{"compound": "Co7Ni2Cu", "space_group": "P3m1, no. 156", "system": "-3.6% uniaxial strain along [0001]", "method": "MVS", "density of states within about 0.2 eV of the Fermi energy [states/eV per atom]": 0.748, "spin polarisation near the Fermi level [%]": -65.51, "highest spin magnetic moment among all atomic sites [Bohr magnetons]": 1.857}
{"compound": "LaPtAu2", "space_group": "C2/c, no. 15", "method": "AM05", "density of states within about 0.2 eV of the Fermi energy [states/eV per atom]": 0.422}